PBEsol ΔSCF on r2SCAN+rVV10 geometries run on pristine AlN (10-10) facet, surface N atom (bonded to N and 4 Al; 0.9 Å below the adsorbate-free surface's top heavy atom) beside reacted F2 (split into 2 × F (on Al)), coverage 1.08 per nm² (remark: its lab check passed, but had no case like this; other products may be lower) finished: N 1s binding energy (referenced to the vacuum level of the adsorbate-free surface, calibrated to one measured line) = 402.30 eV, N 1s chemical shift referenced to the substrate's own N 1s line = 0.95 eV
PBEsol ΔSCF on r2SCAN+rVV10 geometries run on bare anatase TiO2(101), N atom (bonded to 2 C and Si, and to Ti of the surface) of intact adsorbed SiMe3(NMe2), coverage 0.86 per nm² (remark: its lab check passed, but had no case like this) finished: N 1s binding energy (referenced to the vacuum level of the adsorbate-free surface, calibrated to one measured line) = 404.38 eV
RPBE ΔSCF on r2SCAN+rVV10 geometries run on clean Cu(100), N atom (bonded to 2 H, and to 2 Cu of the surface) of intact adsorbed NH2, coverage 0.99 per nm² finished: binding energy of the N 1s photoemission line (zero at the Fermi level, calibrated using one measured line) = 397.61 eV
RPBE ΔSCF on r2SCAN+rVV10 geometries run on TiN(111), with a full layer of NH in the places of the next N, surface N atom (bonded to H and 3 Ti, and to Zr of the adsorbate; 0.1 Å above the adsorbate-free surface's top heavy atom; one of 2 alike) beside the adsorbed product of the step N-H* + Zr(NMe2)4 → N-Zr(NMe2)3* + HNMe2, coverage 1.08 per nm² (remark: its lab check passed, but had no case like this; an idealized termination; the product may have lower forms) finished: binding energy of the N 1s photoemission line (zero at the Fermi level, calibrated using one measured line) = 396.85 eV, N 1s chemical shift referenced to the substrate's own N 1s line = -0.37 eV
PBEsol ΔSCF on r2SCAN+rVV10 geometries run on bare NiSi(010), in the setting Pnma, whose b is the shortest axis, N atom (bonded to 2 C and Si, and to Si of the surface) of intact adsorbed SiH2(NEt2)2, coverage 0.44 per nm² (remark: its lab check passed, but had no case like this; the thin slab distorts; the surface is metastable, as it has a lower form) finished: binding energy of the N 1s photoemission line (zero at the Fermi level, calibrated using one measured line) = 399.76 eV
HSE06 ΔSCF on r2SCAN+rVV10 geometries run on amorphous Al2O3 with 7.2 OH per nm², N atom (bonded to C and W) of intact adsorbed W(NtBu)2(NMe2)2, coverage 0.45 per nm² (remark: its lab check passed, but had no case like this; one small patch, and a learned potential made the glass; the surface is metastable, as it has a lower form; at best metastable, as a reacted form is lower) finished: N 1s binding energy (referenced to the vacuum level of the adsorbate-free surface, calibrated to one measured line) = 402.87 eV
HSE06 ΔSCF on r2SCAN+rVV10 geometries run on hydroxylated monoclinic HfO2(-111), with 2.3 terminal OH and 2.3 bridging OH per nm², N atom (in C7H12NOZr; bonded to 2 C and Zr, and to Hf of the surface) of the adsorbed product of the step O-Zr(C5H5)(NMe2)2* + H2O → O-Zr(C5H5)(NMe2)(OH)* + HNMe2 (earlier: ZrCp(NMe2)3 binds at O-H and loses NMe2 as HNMe2), coverage 0.76 per nm² (remark: its lab check passed, but had no case like this; the product may have lower forms) finished: N 1s binding energy (referenced to the vacuum level of the adsorbate-free surface, calibrated to one measured line) = 403.17 eV
r2SCAN ΔSCF on r2SCAN+rVV10 geometries run on hydroxyl-covered hexagonal La2O3(0001) bearing 10.0 OH groups per square nanometer, N atom (in C8H20N2OTa; bonded to 2 C and Ta) of the adsorbed product of the step O-Ta(NtBu)(NEt2)2* + H2O → O-Ta(NtBu)(NEt2)(OH)* + HNEt2 (earlier: Ta(NtBu)(NEt2)3 binds at O-H and loses NEt2 as HNEt2), coverage 0.83 per nm² (remark: its lab check passed, but had no case like this; one of several forms of this termination; the surface is metastable, as it has a lower form; the product may have lower forms; a little less sure, as it converged slowly) finished: N 1s binding energy (referenced to the vacuum level of the adsorbate-free surface, calibrated to one measured line) = 401.37 eV
PBEsol ΔSCF on r2SCAN+rVV10 geometries run on bare Ge(100) slab with p(2×2) dimer buckling, N atom (in C6H18N3Ti; bonded to 2 C and Ti, and to Ge of the surface) of the adsorbed product of the step Ti(NMe2)4 → Ti(NMe2)3* + NMe2*, coverage 0.78 per nm² (remark: its lab check passed, but had no case like this; the product may have lower forms) finished: N 1s binding energy (referenced to the vacuum level of the adsorbate-free surface, calibrated to one measured line) = 403.94 eV
PBEsol ΔSCF on r2SCAN+rVV10 geometries run on bare β-Si3N4 (0001) surface, N atom (in C6H18N3Ti; bonded to 2 C and Ti) of reacted Ti(NMe2)4 (split into C6H18N3Ti (on N and Si) and C2H6N (on Si)), coverage 0.67 per nm² (remark: its lab check passed, but had no case like this; the surface is metastable, as it has a lower form; other products may be lower) finished: N 1s binding energy (referenced to the vacuum level of the adsorbate-free surface, calibrated to one measured line) = 403.57 eV, N 1s chemical shift referenced to the substrate's own N 1s line = 0.76 eV
PBEsol ΔSCF on r2SCAN+rVV10 geometries run on ZnO(10-10) (wurtzite, clean surface), N atom (in C4H13N2Si; bonded to 2 C and Si) of the adsorbed product of the step SiH(NMe2)3 → SiH(NMe2)2* + NMe2*, coverage 0.75 per nm² (remark: its lab check passed, but had no case like this; the product may have lower forms) finished: N 1s binding energy (referenced to the vacuum level of the adsorbate-free surface, calibrated to one measured line) = 404.59 eV
PBEsol ΔSCF on r2SCAN+rVV10 geometries run on silanol-terminated SiO2 (α-cristobalite, (101) face) with 4.9 single ≡Si–OH sites per nm², N atom (in C12H31GaN3; bonded to H, 2 C and Ga; donating an H bond to O) of reacted Ga(NEt2)3 (turned into C12H31GaN3 (with H from the slab, on O)), coverage 0.61 per nm² (remark: its lab check passed, but had no case like this; other products may be lower) finished: N 1s binding energy (referenced to the vacuum level of the adsorbate-free surface, calibrated to one measured line) = 405.88 eV
PBEsol ΔSCF on r2SCAN+rVV10 geometries run on pristine GaN (10-10) facet, surface N atom (bonded to 3 Ga, and to Si of the adsorbate; 0.1 Å above the adsorbate-free surface's top heavy atom) beside reacted SiH2I2 (split into H2ISi (on Ga and N) and I (on Ga)), coverage 1.01 per nm² (remark: its lab check passed, but had no case like this; other products may be lower) finished: N 1s binding energy (referenced to the vacuum level of the adsorbate-free surface, calibrated to one measured line) = 402.82 eV, N 1s chemical shift referenced to the substrate's own N 1s line = 0.74 eV
r2SCAN ΔSCF on r2SCAN+rVV10 geometries run on clean Ta(110), N atom (in NH; bonded to H, and to 4 Ta of the surface) of the adsorbed product of the step NH2* → NH* + H* (earlier: NH2 is adsorbed alone), coverage 0.81 per nm² (remark: the product may have lower forms) finished: binding energy of the N 1s photoemission line (zero at the Fermi level, calibrated using one measured line) = 397.29 eV
PBEsol ΔSCF on r2SCAN+rVV10 geometries run on OH-terminated m-ZrO2(-111) (4.5 bridging OH nm⁻²), N atom (in C7H11NZr; bonded to 2 C and Zr, and to Zr of the surface) of the adsorbed product of the step O-H* + O-Zr(C5H5)(NMe2)2* → (O)2Zr(C5H5)(NMe2)* + HNMe2 (earlier: ZrCp(NMe2)3 binds at O-H and loses NMe2 as HNMe2), coverage 0.75 per nm² (remark: its lab check passed, but had no case like this; the product may have lower forms) finished: N 1s binding energy (referenced to the vacuum level of the adsorbate-free surface, calibrated to one measured line) = 402.75 eV
r2SCAN ΔSCF on r2SCAN+rVV10 geometries run on clean Mo(110), N atom (bonded to H, C and Si, and to Mo of the surface; one of 2 alike) of intact adsorbed SiH2(NHtBu)2, coverage 0.65 per nm² (remark: its lab check passed, but had no case like this; at best metastable, as a reacted form is lower) finished: binding energy of the N 1s photoemission line (zero at the Fermi level, calibrated using one measured line) = 398.78 eV